Calculated properties

Q: What does HSE06 give for a defect pair of a beryllium dopant on an aluminum site and a beryllium dopant on an aluminum site in wurtzite AlN (space group P6_3mc, no. 186) (charge -1, spin 1/2, about Cs symmetry, nucleus: N with 1 Be at 1.73 Å and 3 Al at 1.88 to 1.90 Å, 3.29 Å from the atom with the most spin, mean of 2 alike)?
A: The ¹⁴N Fermi contact hyperfine constant is 2.11 MHz, the dipolar hyperfine coupling T of ¹⁴N (A∥ = A_iso + 2T) is 1.10 MHz, the ¹⁴N quadrupole coupling constant e²qQ/h is -0.36 MHz, the η is 0.77, the ∫(ρ↑ − ρ↓) dV over the atom's Voronoi cell is 0.018 electrons and the net s-electron spin within the atom's projector augmented-wave sphere is 0.001 electrons.